Calculated properties

## NbMnPd6 [No. 123], under 10 GPa pressure
AM05 results
density of states within about 0.2 eV of the Fermi level: 0.336 states/eV per atom
spin polarisation near the Fermi level: 31.32 %
largest spin moment on one atom: 3.879 μB

## TiV2NiSi2 [No. 166], -1.5% biaxial strain parallel to (0001)
r²SCAN results
remark: doubtful: the average over energy may be far from the value at the Fermi level itself, and can even change the other way
density of states within about 0.2 eV of the Fermi level: 0.806 states/eV per atom

## Ag3Sn [No. 194], +0.8% biaxial strain parallel to (10-10)
r²SCAN results
remark: doubtful
density of states within about 0.2 eV of the Fermi level: 0.265 states/eV per atom

## Ti3SbO2 [P-3m1], at 9 GPa
LDA+U results
density of states within about 0.2 eV of the Fermi level: 0.772 states/eV per atom

## Hf2Mn3Co [No. 166]
GGA-PBEsol results
density of states within about 0.2 eV of the Fermi level: 1.215 states/eV per atom
spin polarisation near the Fermi level: -21.90 %
largest spin moment on one atom: 0.534 μB
magnetocrystalline anisotropy (positive for an easy axis): -0.070 meV/atom
magnetocrystalline anisotropy per volume (positive for an easy axis): -0.842 MJ/m³
orbital moment of the most magnetic element: 0.065 μB

## MgRu4Ga3 [No. 166]
optB88-vdW results
density of states within about 0.2 eV of the Fermi level: 1.034 states/eV per atom

## Zr6MoCu [No. 47]
GGA-PBEsol results
density of states within about 0.2 eV of the Fermi level: 1.057 states/eV per atom
shear modulus (Hill average): 43.27 GPa
Young's modulus (Hill average): 115.1 GPa
Poisson's ratio (Hill average): 0.330
longitudinal speed of sound in a polycrystal: 4.792 km/s
transverse speed of sound in a polycrystal: 2.415 km/s

## Mg4GaSn5 [No. 123], +3% uniaxial deformation along [110], cell otherwise fixed
GGA-PBEsol results
density of states within about 0.2 eV of the Fermi level: 0.436 states/eV per atom
energy relative to the unstrained cell: 3.769 meV/atom
uniaxial stress, positive in tension: 1.662 GPa

## Co4Ni [Immm], -0.8% biaxial strain in the (100) plane
BEEF-vdW results
density of states within about 0.2 eV of the Fermi level: 1.148 states/eV per atom
spin polarisation near the Fermi level: -75.57 %
largest spin moment on one atom: 1.711 μB
energy relative to the unstrained cell: 1.766 meV/atom
mean in-plane stress, positive in tension: -3.178 GPa

## TiNbSe [No. 129]
rev-vdW-DF2 results
density of states within about 0.2 eV of the Fermi level: 0.644 states/eV per atom

## Mg3Rh4Ga [No. 123]
LDA results
remark: doubtful
density of states within about 0.2 eV of the Fermi level: 0.468 states/eV per atom

## A7 P [R-3m], -1% uniaxial strain along [1-100]
HSE06+D3(BJ) results
density of states within about 0.2 eV of the Fermi level: 0.118 states/eV per atom

## Nb3P4 [No. 71]
vdW-DF results
density of states within about 0.2 eV of the Fermi level: 0.490 states/eV per atom

## CGeSi3 [No. 44]
WC results
density of states within about 0.2 eV of the Fermi level: 0.052 states/eV per atom

## Sb2AuTe4 [No. 156]
LDA results
density of states within about 0.2 eV of the Fermi level: 0.514 states/eV per atom

## Ti5Al2C3 MAX phase, -1% biaxial strain parallel to (11-20)
r²SCAN results
density of states within about 0.2 eV of the Fermi level: 0.311 states/eV per atom
energy relative to the unstrained cell: 3.044 meV/atom
mean in-plane stress, positive in tension: -3.793 GPa